Simulation summary

rev-vdW-DF2 run on Al3Ta(s) formation via Ta(CH3)3Cl2(g) + 3 Al(CH3)3(g) → Al3Ta(s) + 5 C2H6(g) + 2 CH3Cl(g) (remark: this method missed its lab check, putting depositions too far uphill) finished: ΔEel for the reaction = -2.91 eV, Gibbs free energy of reaction at 200 °C and 1 bar partial pressure of each gas = -2.99 eV, Gibbs free energy of reaction at 300 °C and 1 bar partial pressure of each gas = -3.08 eV, Gibbs free energy of reaction at 400 °C and 1 bar partial pressure of each gas = -3.16 eV
RPBE//rev-vdW-DF2 run on reaction 6 Al(CH3)3(g) + 1/2 [ScCl3]2(g) → Al3Sc(s) + 3 AlCl(g) + 18 CH3(g) (remark: this method missed its lab check, putting depositions too far uphill) finished: ΔEel for the reaction = 34.49 eV, Gibbs free energy of reaction at 200 °C and 1 bar partial pressure of each gas = 23.69 eV, Gibbs free energy of reaction at 300 °C and 1 bar partial pressure of each gas = 21.78 eV, Gibbs free energy of reaction at 400 °C and 1 bar partial pressure of each gas = 19.90 eV
optB88-vdW//rev-vdW-DF2 run on reaction CH3CH2OH(g) → 1/2 CO2(g) + 3/2 CH4(g) (remark: not checked against measurements) finished: ΔEel for the reaction = -0.71 eV, Gibbs free energy of reaction at 200 °C and 1 bar partial pressure of each gas = -1.40 eV, Gibbs free energy of reaction at 300 °C and 1 bar partial pressure of each gas = -1.52 eV, Gibbs free energy of reaction at 400 °C and 1 bar partial pressure of each gas = -1.63 eV
optB88-vdW//rev-vdW-DF2 run on the reaction Ru(Me-amd)2(CO)2(g) + 3 [AlH(CH3)2]2(g) → RuAl6(s) + 2 CH3CHNCH3(g) + CH2NH(g) + HCN(g) + 2 CO(g) + 3 H2(g) + 12 CH3(g), Me-amd: N,N'-dimethylacetamidinate (remark: this method missed its lab check, putting depositions too far uphill) finished: ΔEel for the reaction = 26.50 eV, Gibbs free energy of reaction at 200 °C and 1 bar partial pressure of each gas = 13.60 eV, Gibbs free energy of reaction at 300 °C and 1 bar partial pressure of each gas = 11.27 eV, Gibbs free energy of reaction at 400 °C and 1 bar partial pressure of each gas = 8.95 eV
RPBE//rev-vdW-DF2 run on reaction Ni(acac)2(g) + 5 AlH(CH3)2(g) → NiAl3(s) + 2 AlH2(acac)(g) + 2/7 CH2CCHCCH(g) + 29/14 H2(g) + 60/7 CH3(g), acac: acetylacetonate (remark: this method missed its lab check, putting depositions too far uphill) finished: ΔEel for the reaction = 9.93 eV, Gibbs free energy of reaction at 200 °C and 1 bar partial pressure of each gas = 5.15 eV, Gibbs free energy of reaction at 300 °C and 1 bar partial pressure of each gas = 4.33 eV, Gibbs free energy of reaction at 400 °C and 1 bar partial pressure of each gas = 3.53 eV
RPBE//rev-vdW-DF2 run on process that consumes MoO2Br2(g) and 3 SiH4(g) to deposit MoSi2(s) and evolve SiBr2(g), 4 H2(g) and 2 H2O(g) (remark: this method missed its lab check, putting depositions too far uphill) finished: ΔEel for the reaction = -0.66 eV, Gibbs free energy of reaction at 200 °C and 1 bar partial pressure of each gas = -2.10 eV, Gibbs free energy of reaction at 300 °C and 1 bar partial pressure of each gas = -2.44 eV, Gibbs free energy of reaction at 400 °C and 1 bar partial pressure of each gas = -2.78 eV
r²SCAN+rVV10//rev-vdW-DF2 run on reaction RuOF4(g) + 3 H2(g) → Ru(s) + H2O(g) + 4 HF(g) (remark: this method missed its lab check, putting depositions too far uphill) finished: ΔEel for the reaction = -4.87 eV, Gibbs free energy of reaction at 200 °C and 1 bar partial pressure of each gas = -5.29 eV, Gibbs free energy of reaction at 300 °C and 1 bar partial pressure of each gas = -5.47 eV, Gibbs free energy of reaction at 400 °C and 1 bar partial pressure of each gas = -5.64 eV
rev-vdW-DF2 run on the reaction Ni(iPr-dad)2(g) + SiHCl3(g) + H2(g) → NiSi(s) + 2 CH3C(CH2)NH2(g) + 2 CH2CNH(g) + 3 C2H4(g) + 3 HCl(g), iPr-dad: 1,4-diisopropyl-1,4-diazabutadiene (remark: this method missed its lab check, putting depositions too far uphill) finished: ΔEel for the reaction = 7.61 eV, Gibbs free energy of reaction at 200 °C and 1 bar partial pressure of each gas = 1.19 eV, Gibbs free energy of reaction at 300 °C and 1 bar partial pressure of each gas = -0.02 eV, Gibbs free energy of reaction at 400 °C and 1 bar partial pressure of each gas = -1.23 eV
r²SCAN+rVV10//rev-vdW-DF2 run on the reaction Mo((CH3)3CN)2(N(CH3)2)2(g) + 2 BH3(g) → Mo(s) + 2 BH2N(CH3)2(g) + 8/3 CH3CHCH2(g) + 2 H2(g) + N2(g) (remark: this method missed its lab check, putting depositions too far uphill) finished: ΔEel for the reaction = -0.60 eV, Gibbs free energy of reaction at 200 °C and 1 bar partial pressure of each gas = -4.28 eV, Gibbs free energy of reaction at 300 °C and 1 bar partial pressure of each gas = -4.96 eV, Gibbs free energy of reaction at 400 °C and 1 bar partial pressure of each gas = -5.64 eV
rev-vdW-DF2 run on reaction 9 Mo(s) + Al(CH3)3(g) → Mo3Al(s) + 3 Mo2C(s) + 9/2 H2(g) (remark: this method missed its lab check, putting depositions too far uphill) finished: ΔEel for the reaction = -1.52 eV, Gibbs free energy of reaction at 200 °C and 1 bar partial pressure of each gas = -3.78 eV, Gibbs free energy of reaction at 300 °C and 1 bar partial pressure of each gas = -4.08 eV, Gibbs free energy of reaction at 400 °C and 1 bar partial pressure of each gas = -4.39 eV
r²SCAN+rVV10//rev-vdW-DF2 run on reaction Ru(acac)2(CO)2(g) + 1/2 Si2H6(g) → RuSi(s) + 2 CH3CHO(g) + 2 C2H4(g) + 4 CO(g) + 1/2 H2(g), acac: acetylacetonate (remark: this method missed its lab check, putting depositions too far uphill) finished: ΔEel for the reaction = 5.49 eV, Gibbs free energy of reaction at 200 °C and 1 bar partial pressure of each gas = -0.19 eV, Gibbs free energy of reaction at 300 °C and 1 bar partial pressure of each gas = -1.27 eV, Gibbs free energy of reaction at 400 °C and 1 bar partial pressure of each gas = -2.34 eV
optB88-vdW//rev-vdW-DF2 run on reaction Rh(acac)3(g) + Al(C2H5)3(g) → RhAl(s) + 3 CH3CHO(g) + 6 C2H4(g) + 3 CO(g), acac: acetylacetonate (remark: this method missed its lab check, putting depositions too far uphill) finished: ΔEel for the reaction = 6.77 eV, Gibbs free energy of reaction at 200 °C and 1 bar partial pressure of each gas = -1.66 eV, Gibbs free energy of reaction at 300 °C and 1 bar partial pressure of each gas = -3.23 eV, Gibbs free energy of reaction at 400 °C and 1 bar partial pressure of each gas = -4.79 eV
RPBE//rev-vdW-DF2 run on reaction 5/13 Al3Ta(s) + AlH(CH3)2(g) → 7/13 Al4C3(s) + 5/13 TaC(s) + 7/2 H2(g) (remark: this method missed its lab check, putting depositions too far uphill) finished: ΔEel for the reaction = 0.49 eV, Gibbs free energy of reaction at 200 °C and 1 bar partial pressure of each gas = -0.95 eV, Gibbs free energy of reaction at 300 °C and 1 bar partial pressure of each gas = -1.15 eV, Gibbs free energy of reaction at 400 °C and 1 bar partial pressure of each gas = -1.34 eV
optB88-vdW//rev-vdW-DF2 run on reaction Ti(CH3)Cl3(g) + 5/2 [AlI3]2(g) + 13/2 H2(g) → Al3Ti(s) + AlCl3(g) + Al(CH3)I2(g) + 13 HI(g) (remark: this method missed its lab check, putting depositions too far uphill) finished: ΔEel for the reaction = 14.12 eV, Gibbs free energy of reaction at 200 °C and 1 bar partial pressure of each gas = 10.08 eV, Gibbs free energy of reaction at 300 °C and 1 bar partial pressure of each gas = 9.33 eV, Gibbs free energy of reaction at 400 °C and 1 bar partial pressure of each gas = 8.60 eV
RPBE//rev-vdW-DF2 run on reaction 9 NiSi2(s) + Ni(tmeda)Cl2(g) → 1/2 Si3N4(s) + 10 NiSi(s) + 6 SiC(s) + 1/2 SiCl4(g) + 8 H2(g), tmeda: tetramethylethylenediamine (remark: this method missed its lab check, putting depositions too far uphill) finished: ΔEel for the reaction = -4.86 eV, Gibbs free energy of reaction at 200 °C and 1 bar partial pressure of each gas = -10.53 eV, Gibbs free energy of reaction at 300 °C and 1 bar partial pressure of each gas = -11.33 eV, Gibbs free energy of reaction at 400 °C and 1 bar partial pressure of each gas = -12.15 eV
rev-vdW-DF2 run on reaction of gaseous Nb(CH3O)5 with 2/3 Si3H8(g) to give solid NbSi2, 5 CO(g) and 61/6 H2(g) (remark: this method missed its lab check, putting depositions too far uphill) finished: ΔEel for the reaction = 9.09 eV, Gibbs free energy of reaction at 200 °C and 1 bar partial pressure of each gas = -0.88 eV, Gibbs free energy of reaction at 300 °C and 1 bar partial pressure of each gas = -2.55 eV, Gibbs free energy of reaction at 400 °C and 1 bar partial pressure of each gas = -4.23 eV
RPBE//rev-vdW-DF2 run on reaction Ta((CH3)3CN)(N(CH3)2)3(g) + 2 SiH3CH3(g) → TaSi2(s) + CH3C(CH2)CH3(g) + 1/3 CH3CHCH2(g) + 3 CH3NCH2(g) + HCN(g) + 13/2 H2(g) (remark: this method missed its lab check, putting depositions too far uphill) finished: ΔEel for the reaction = 5.93 eV, Gibbs free energy of reaction at 200 °C and 1 bar partial pressure of each gas = -0.79 eV, Gibbs free energy of reaction at 300 °C and 1 bar partial pressure of each gas = -1.96 eV, Gibbs free energy of reaction at 400 °C and 1 bar partial pressure of each gas = -3.13 eV
RPBE//rev-vdW-DF2 run on reaction of gaseous CoH(PF3)4 with 1/3 Si3H8(g) to give solid CoSi, 4 PF3(g) and 11/6 H2(g) (remark: this method missed its lab check, putting depositions too far uphill) finished: ΔEel for the reaction = 0.26 eV, Gibbs free energy of reaction at 200 °C and 1 bar partial pressure of each gas = -3.12 eV, Gibbs free energy of reaction at 300 °C and 1 bar partial pressure of each gas = -3.76 eV, Gibbs free energy of reaction at 400 °C and 1 bar partial pressure of each gas = -4.38 eV
r²SCAN+rVV10//rev-vdW-DF2 run on reaction 1/2 [RhCl3]2(g) + 3/2 HCHO(g) → Rh(s) + 3/2 CO(g) + 3 HCl(g) (remark: this method missed its lab check, putting depositions too far uphill) finished: ΔEel for the reaction = -0.94 eV, Gibbs free energy of reaction at 200 °C and 1 bar partial pressure of each gas = -2.70 eV, Gibbs free energy of reaction at 300 °C and 1 bar partial pressure of each gas = -3.01 eV, Gibbs free energy of reaction at 400 °C and 1 bar partial pressure of each gas = -3.32 eV
r²SCAN+rVV10//rev-vdW-DF2 run on reaction [NiCl2]2(g) + 4 SiH2Cl2(g) → Ni2Si(s) + 3 SiCl4(g) + 4 H2(g) (remark: this method missed its lab check, putting depositions too far uphill) finished: ΔEel for the reaction = -6.14 eV, Gibbs free energy of reaction at 200 °C and 1 bar partial pressure of each gas = -6.45 eV, Gibbs free energy of reaction at 300 °C and 1 bar partial pressure of each gas = -6.49 eV, Gibbs free energy of reaction at 400 °C and 1 bar partial pressure of each gas = -6.53 eV
RPBE//rev-vdW-DF2 run on reaction 2 Ru(Me-amd)2(CO)2(g) + 3 SiH4(g) → Ru2Si3(s) + 6 C2H4(g) + 4 HCN(g) + 4 CO(g) + 4 H2(g) + 4 NH3(g), Me-amd: N,N'-dimethylacetamidinate (remark: this method missed its lab check, putting depositions too far uphill) finished: ΔEel for the reaction = 4.75 eV, Gibbs free energy of reaction at 200 °C and 1 bar partial pressure of each gas = -7.76 eV, Gibbs free energy of reaction at 300 °C and 1 bar partial pressure of each gas = -10.16 eV, Gibbs free energy of reaction at 400 °C and 1 bar partial pressure of each gas = -12.55 eV
rev-vdW-DF2 run on reaction CoCp2(g) + 5 H2(g) → Co(s) + 2 CH3CHCH2(g) + 2 C2H4(g) (remark: this method missed its lab check, putting depositions too far uphill) finished: ΔEel for the reaction = -2.02 eV, Gibbs free energy of reaction at 200 °C and 1 bar partial pressure of each gas = -0.68 eV, Gibbs free energy of reaction at 300 °C and 1 bar partial pressure of each gas = -0.57 eV, Gibbs free energy of reaction at 400 °C and 1 bar partial pressure of each gas = -0.44 eV
r²SCAN+rVV10//rev-vdW-DF2 run on reaction Ir(C2H4)2Cp(g) + 37/4 O2(g) → Ir(s) + C2H4(g) + 7 CO2(g) + 9/2 H2O(g) (remark: this method missed its lab check, putting depositions too far uphill) finished: ΔEel for the reaction = -39.01 eV, Gibbs free energy of reaction at 200 °C and 1 bar partial pressure of each gas = -40.14 eV, Gibbs free energy of reaction at 300 °C and 1 bar partial pressure of each gas = -40.42 eV, Gibbs free energy of reaction at 400 °C and 1 bar partial pressure of each gas = -40.70 eV
r²SCAN+rVV10//rev-vdW-DF2 run on reaction 3 Ir(acac)3(g) + 10 SiH3Cl(g) → Ir3Si5(s) + 9/2 CH3CHCH2(g) + 5 SiCl2(g) + 9 CH2CO(g) + 9/2 C2H4(g) + 9/2 CO2(g) + 15 H2(g), acac: acetylacetonate (remark: this method missed its lab check, putting depositions too far uphill) finished: ΔEel for the reaction = 19.30 eV, Gibbs free energy of reaction at 200 °C and 1 bar partial pressure of each gas = -4.38 eV, Gibbs free energy of reaction at 300 °C and 1 bar partial pressure of each gas = -8.77 eV, Gibbs free energy of reaction at 400 °C and 1 bar partial pressure of each gas = -13.15 eV